Simulation summary

| crystal | case | method | remark | impurity segregation energy with respect to a substitutional lattice site in bulk NiAl (negative if bound) [eV] |
|---|---|---|---|---|
| Co substituting for Al at the Σ3 (112)[1-10] symmetric tilt grain boundary in CsCl-type NiAl | substituting for Al 3.6 Å from the boundary plane, one solute atom per 0.80 nm² | r2SCAN | not checked against measurements; may not be fully relaxed | -0.01 |